A15 Nb$_3$Pt / r²SCAN / net magnetization: 0.00 μB per atom
O$_8$Te$_3$Zn$_2$ [C2/c] / HSE / net magnetization: 0.00 μB per atom
Cu$_3$Li$_4$Mn$_3$O$_{16}$Sb$_2$ [Cm] / r²SCAN (remark: the magnetic order is undecided) / net magnetization: 0.00 μB per atom
LiMn$_2$O$_3$ [P1] / r2SCAN+U / net magnetization: 0.00 μB per atom
HfTcTi$_2$ [Immm] / r²SCAN / net magnetization: 0.00 μB per atom
Ce$_2$O$_6$Zr [P$\bar{3}$m1] / r²SCAN / net magnetization: 0.00 μB per atom
UCu5Al7 [Imm2] / r²SCAN / net magnetization: 0.00 μB per atom
B$_4$Zr$_3$ [Immm] / r²SCAN (remark: the magnetic order is undecided) / net magnetization: 0.03 μB per atom
N$_2$OZr$_2$ [C2/m] / r2SCAN+rVV10 / net magnetization: 0.00 μB per atom
CsLiO$_4$Zn$_3$ [Cm] / HSE / net magnetization: 0.00 μB per atom
double perovskite CaO$_6$Sr$_2$Te / HSE / net magnetization: 0.00 μB per atom
Ge$_3$Y$_5$ [P6$_3$/mcm] / r2SCAN+rVV10 / net magnetization: 0.00 μB per atom
Al$_2$BaGe$_2$ [P$\bar{3}$m1] / r²SCAN / net magnetization: 0.00 μB per atom
InLi$_5$Se$_4$ [Pmmn] / r2SCAN+rVV10 / net magnetization: 0.00 μB per atom
BaMg2Si2O7 [Cmcm] / r²SCAN / net magnetization: 0.00 μB per atom
AgAlSc$_2$ [P4/mmm] / r²SCAN / net magnetization: 0.00 μB per atom
InZr3N2 [P63/mmc] / r²SCAN / net magnetization: 0.00 μB per atom
LaPS [Pnma] / HSE / net magnetization: 0.00 μB per atom
Au$_2$Pt [P$\bar{3}$m1] / r2SCAN+rVV10 / net magnetization: 0.00 μB per atom
ordered Ag$_2$Te$_{0.5}$S$_{2.5}$ [I4/m] / r2SCAN+rVV10 / net magnetization: 0.00 μB per atom
La8Ir24Al15Sn [Cmm2] / r²SCAN / net magnetization: 0.00 μB per atom
HfMnSi$_2$ [Pbam] / r²SCAN / net magnetization: 0.00 μB per atom
InScZr$_2$ [I4/mmm] / r²SCAN / net magnetization: 0.00 μB per atom
CaMgS$_2$ [R$\bar{3}$m] / HSE / net magnetization: 0.00 μB per atom